DFT results

Task: estimate the DFT-r2SCAN result for RbBaAlF6 (F-43m).
Answer: formation energy from the elements -3.85 eV per atom